DFT results

r²SCAN run on MoCo3(111) surface in Pm-3m, 4.1 Å slab (remark: doubtful) finished: density of states within about 0.2 eV of the Fermi energy = 0.886 states/eV per atom, spin polarization P close to the Fermi level = -35.69 %, highest spin magnetic moment among all atomic sites = 1.234 μ_B